Simulation summary

POF3 adsorbed on Co(0001) was studied in r2SCAN+rVV10//rev-vdW-DF2 (remark: the same calculation in rev-vdW-DF2 missed its lab check; some starts fell apart, so it may be short-lived), where its adsorption energy (negative values indicate binding) equals -0.49 eV and its formation energy relative to H2O(g), PH3(g), HF(g) and H2(g) equals -2.53 eV. Within HSE06, V_O near the orthorhombic Hf0.5Zr0.5O2(100)/amorphous SiO2 interface (0.3 Å into the orthorhombic Hf0.5Zr0.5O2 from interface 1, at a site bonded to 1 Hf + 1 Si + 1 Zr) (remark: one site in one model) is found to have an integrated spin density in charge state -1 of 1 μ_B, a minimum cross-vacancy Si-Hf distance, q = -1 of 2.72 angstrom and a largest atomic Hirshfeld spin population, on Si, charge state -1 of 0.37 μ_B. Within harmonic transition-state theory on rev-vdW-DF2, SiH2F* → SiHF* + H* on Ir(111) (remark: this method missed its lab check on barriers; the saddle is mainly another motion than the bond's breaking) is found to have a log10(kf/s⁻¹) at 200 °C of 12.1, a log10(kf/s⁻¹) at 300 °C of 12.1, a log10(kf/s⁻¹) at 400 °C of 12.1 and a log10 kb (s⁻¹ per site, unit coverages) at 300 °C of 2.6. The reaction MoCl5 → MoCl4* + Cl* at a full inhibitor layer of pyridine (bound by pyridine → pyridine*; 2.5 per nm²), less one molecule per cell, on bare Ru(0001) (1.57 nm² cell, gas at 10 Pa) was studied in transition-state theory on rev-vdW-DF2//r2SCAN+rVV10 (remark: not checked against measurements; with estimated vibrations), where its Arrhenius activation energy referenced to the adsorbed state at 400 °C equals 0.16 eV, its lg(k/s⁻¹) for the reaction starting from the adsorbed state, 400 °C equals 12.0, its log10(k_−1/s⁻¹) for the reverse step at 400 °C equals 9.5 and its log10 of forward reaction events per site per second at 400 °C, disregarding the reverse reaction equals 4.1. Within HSE06, interstitial Ru in alpha-Al2O3 (R-3c) (in its lowest form at each charge) (remark: not checked against measurements) is found to have a formation energy relative to the unstrained crystal at -1.5% hydrostatic volume strain, charge +2, Fermi energy at the valence band edge of 380 meV, a formation energy relative to the unstrained crystal at +1.5% hydrostatic volume strain, charge +2, Fermi energy at the valence band edge of -367 meV, a change in defect formation energy at -2% biaxial strain in the (001) plane for charge state +2, with the Fermi level at the VBM of 711 meV, a change in defect formation energy at +2% biaxial strain in the (001) plane for charge state +2, with the Fermi level at the VBM of -262 meV, a formation enthalpy change of the defect in charge state +2 with uniaxial loading along [100] to -1% strain, preferred orientation, Fermi energy at the valence-band edge of 125 meV and a formation enthalpy change of the defect in charge state +2 with uniaxial loading along [100] to +1% strain, preferred orientation, Fermi energy at the valence-band edge of -48 meV. the gas-phase ligand exchange Rh(acac)(cod) + BH3 → RhH(cod) + BH2OC(CH3)(CHC(CH3)(O)) (acac: acetylacetonate, cod: 1,5-cyclooctadiene) was studied in transition-state theory with Eckart tunneling on ωB97M-V//ωB97X-D3(BJ) (remark: not checked against measurements; a lower saddle may exist; overstated, as the saddle lies below the reactants), where its log10 of the per-collision reaction probability at 100 °C in the high-pressure limit equals -4.6, its log10 of the per-collision reaction probability at 200 °C in the high-pressure limit equals -4.6, its log10 of the per-collision reaction probability at 300 °C in the high-pressure limit equals -4.6 and its log10 of the per-collision reaction probability at 400 °C in the high-pressure limit equals -4.6. An O atom (neighbours Zn at 1.99 Å (which has 4 O), In at 2.22 Å (5 O), In at 2.24 Å (6 O), In at 2.24 Å (6 O); 2.52 Å from the defect) with the most spin in its sphere at interstitial H (charge 0; as H on metal; nearest metals Zn at 1.7 Å, Zn at 1.8 Å, In at 2.4 Å, Zn at 3.2 Å and In at 3.3 Å) in a-InZnO (In:Zn = 1:1) was studied in HSE06 on r2SCAN geometries (remark: a learned potential made the glass; the structure isn't a minimum in HSE06; this form is never the stable one in HSE06), where its local s spin magnetization inside the PAW sphere equals 0.004 electrons and its p-projected spin density integrated over the atomic PAW sphere equals 0.160 electrons. Within PBE0-D3(BJ)//ωB97X-D3(BJ), the gas-phase electron-impact dissociative ionization e + PH2Br → PHBr⁺ + H + 2e (remark: not checked against measurements) is found to have a 0 K thermochemical limit for the reaction of 12.16 eV. A F_i center in body-centered cubic Nb (in the lowest form on its migration path) was studied in RPBE (remark: the same calculation in PBEsol missed its lab check), where its defect relaxation volume equals 12.0 Å³. the gas-phase reaction SnCl3(SH) → SnCl3 + SH was studied in a collision-limit estimate on ωB97M-V//PBE0-D3(BJ) (remark: not checked against measurements), where its log10 of the upper-bound first-order rate constant (s⁻¹) in the high-pressure limit at 200 °C equals -13.6, its log10 of the upper-bound first-order rate constant (s⁻¹) in the high-pressure limit at 300 °C equals -8.2 and its log10 of the upper-bound first-order rate constant (s⁻¹) in the high-pressure limit at 400 °C equals -4.4. Within r2SCAN+rVV10, ZrCl4 adsorbed on amorphous SiO2 with 4.1 F per nm² (coverage 0.69 per nm², intact) (remark: not checked against measurements; one small patch, and a learned potential made the glass; the surface is metastable, as it has a lower form) is found to have an E_ads (negative for stable adsorption) of -0.64 eV. an unsupported (100) nanosheet comprising 8 cationic layers of t-ZrO2 (P42/nmc) (indexed on a 3.6 × 3.6 × 5.2 Å cell, at +3% biaxial strain, bare) was studied in r2SCAN+rVV10 (remark: not checked against measurements; the film left that phase as it relaxed, and what it became depends on the search), where its cation layer 1–2 spacing (surface layer = 1, avg. of both sides) equals 1.064 angstrom, its cation layer 2–3 spacing (surface layer = 1, avg. of both sides) equals 2.511 angstrom, its cation layer 3–4 spacing (surface layer = 1, avg. of both sides) equals 1.210 angstrom and its cation layer 4–5 spacing (surface layer = 1, avg. of both sides) equals 2.414 angstrom.